Simulation summary

Formula; Symmetry; Functional; ΔHf [eV/atom]
RaZnPH; P3m1; r²SCAN; -0.73
KRaAsS4; P21/m; r2SCAN+rVV10; -1.20
CaRhSi4; C2/m; r²SCAN; -0.47
rhombohedral thallium indium aluminum bromide (TlInAl2Br8); R-3; r2SCAN+rVV10; -1.15